formula, case, method, remark, indium-115 quadrupolar coupling C_Q [MHz]
amorphous InGaZnO4, "In atom (bonded to 5 O; 2.76 Å from the defect) at an O vacancy holding one H (charge -1; as H on metal; the missing O was bonded to 2 In and 1 Ga; nearest metals Ga at 2.1 Å, Ga at 2.3 Å, In at 2.6 Å, In at 2.8 Å and In at 3.5 Å)", HSE06 on r²SCAN geometries, "such values missed their lab check, which had only other elements; a learned potential made the glass; it may ionize in a larger cell; metals trap two of the electrons, and in HSE06 such forms are almost never as stable as charge +1", 326